We ran HSE06 hybrid DFT on Bi4NO4Br in C2/m and found that its computed electronic band gap is 1.24 eV.
When Ge2Si5 in R3m is calculated with DFT (PBE), the volume is 21.3 Å^3/atom.
We ran HSE06@PBE on WMoS3Se in Cm (-0.75% biaxial strain in the (100) plane) and found that its computed electronic band gap is 1.39 eV.
When Ca3Cu2O4Cl2 in I4/mmm (-1% biaxial strain in the (001) plane) is calculated with DFT (PBE), the volume is 15.0 Å^3/atom.
We ran MACE-MPA-0 (machine-learned potential) on ScSn2TaO6 in Amm2 and found that its bulk modulus is 91 GPa.
When TiGaAl in I41md (+2% uniaxial strain along [001]) is calculated with DFT (PBEsol), the volume is 15.4 Å^3/atom.
We ran revPBE on CdInGe in F-43m and found that its D(E) averaged from about 0.2 eV below to about 0.2 eV above E_F is 0.566 states/eV per atom and its avg. Fermi velocity v_F is 8.510 10⁵ m/s.
When ordered InAs0.5Sb0.5 in P-4m2 (at 4.5 GPa) is calculated with SevenNet-l3i5 (machine-learned potential), the lowest optical phonon frequency at Γ (imaginary shown as negative) is 17.84 1/cm.
We ran DFT (PBE) on PdNi3Si4 in Pm and found that its volume is 13.0 Å^3/atom.
When ordered Hf0.5Ti0.5O2 in P-421m (-0.5% uniaxial strain along [100]) is calculated with PET-OMAD-S (machine-learned potential), the strain-induced change in total energy is 0.045 meV/atom and the uniaxial normal stress (compression negative) is -0.395 GPa.
When CrCS in Pmn21 (+0.8% biaxial strain in the (001) plane) is calculated with DFT-LDA, the D(E) averaged from about 0.2 eV below to about 0.2 eV above E_F is 0.642 states/eV per atom, the strain-induced change in total energy is 1.245 meV/atom and the mean in-plane stress (negative in compression) is 2.313 GPa.
When an ultrathin sheet of WSeTe (+2.4% biaxial strain in its plane) is calculated with r2SCAN+rVV10, the computed smallest valence-to-conduction band gap at the same k-point is 1.135 eV.
When Sr2MoMnO6 in P4/mmm is calculated with DFT-LDA, the ΔE_f is -2.78 eV/atom.
When InGa2P3 in P63mc is calculated with DFT (PBE), the shear sound speed (polycrystalline) is 3.132 km s⁻¹ and the θ_D^el is 365.7 K.
We ran DFT (PBE) on In4Al3P3As4 in R3m (+0.5% biaxial strain in the (0001) plane) (remark: doubtful: the gap is so narrow that the bands may be inverted) and found that its hole effective mass (harmonic mean over directions) is 0.104 m₀.
We ran r2SCAN meta-GGA on Zr4WSi5 in R-3m (remark: doubtful) and found that its D(E) averaged from about 0.2 eV below to about 0.2 eV above E_F is 0.271 states/eV per atom.